Computed values

orthorhombic calcium bromide chloride (#31); r²SCAN+rVV10; formation energy: -2.5 eV per atom
monoclinic barium disulfide (#15); HSE06; formation energy: -1.6 eV per atom
rhombohedral USrBa₂O₆ (#148); r²SCAN+rVV10; formation energy: -3.4 eV per atom [measured: USrBa2O6 (perovskite type): formation enthalpy -3257.3 kJ/mol, or -3.376 eV/atom (298.15 K, solution calorimetry)]
InAlSiO4 (Pna21); r²SCANh; formation energy: -2.7 eV per atom
trigonal AlHg₂Mg₂ (#143); r2SCAN; formation energy: -0.2 eV per atom
orthorhombic BaNaGe₂ (#62); r²SCAN+rVV10; formation energy: -0.5 eV per atom
CaTa3H6 (P-4m2); r2SCAN; formation energy: -0.3 eV per atom
cubic NbTl₃Se₄ (#217); r²SCAN+rVV10; formation energy: -0.7 eV per atom
hexagonal Pd₂La₂GeAs (#187); r2SCAN; formation energy: -1.2 eV per atom
Y2OsBr2 (R3m), no spin; rev-vdW-DF2; formation energy: -0.9 eV per atom
hexagonal RbScSe₂O₆ (#186); r2SCAN; formation energy: -1.9 eV per atom
Y2Ni2Al (Immm); r2SCAN; formation energy: -0.5 eV per atom
orthorhombic AlLaH₂ (#63); r2SCAN; formation energy: -0.6 eV per atom
SrPb3Bi4 (Pm-3m); r2SCAN; formation energy: -0.1 eV per atom
Mg3Ga (I4/mmm); r2SCAN; formation energy: -0.1 eV per atom
orthorhombic uranium trioxide (#65); r²SCAN+rVV10; formation energy: -3.0 eV per atom [measured: UO3 (phase not stated): formation enthalpy -294 kcal/mol (298 K)]
hexagonal GaZnCa (#187); PBEsol; formation energy: -0.4 eV per atom
Mg2SiTe4 (Pnma); r2SCAN; formation energy: -0.6 eV per atom
SrAu2Hg (Fm-3m); r2SCAN; formation energy: -0.5 eV per atom
BiF3 (Imm2); vdW-DF-cx; formation energy: -2.4 eV per atom [measured: BiF3 (phase not stated): formation enthalpy -211 kcal/mol (298 K)]
cubic InPd₃H (#221); r2SCAN; formation energy: -0.5 eV per atom
monoclinic TaBiOF₆ (#4); r2SCAN; formation energy: -3.0 eV per atom
trigonal germanium dibromide (#164); rev-vdW-DF2; formation energy: -0.6 eV per atom
triclinic Hg₃As₂O₂F₈ (#2), ISPIN = 1; r²SCAN+rVV10; formation energy: -1.8 eV per atom
hexagonal Be₂ScH (#187); r2SCAN; formation energy: -0.1 eV per atom
Ta2N (P-3m1); r2SCAN; formation energy: -0.9 eV per atom [measured: Ta2N (phase not stated): formation enthalpy -65 kcal/mol (298 K)]
tetragonal Fe₂ThP₂ (#139); r2SCAN; formation energy: -0.9 eV per atom
YIrP (P-6m2); PBE; formation energy: -1.2 eV per atom
AgCd2InSe4 (Pmn21); r²SCAN+rVV10; formation energy: -0.6 eV per atom
trigonal strontium metatantalate (#162); r2SCAN; formation energy: -3.3 eV per atom
rhombohedral lithium fluoride (#160); r2SCAN; formation energy: -3.1 eV per atom [measured: LiF (rock salt, Fm-3m): formation enthalpy -3.17 eV/atom]
trigonal MnHfP₂ (#164); r2SCAN; formation energy: -1.0 eV per atom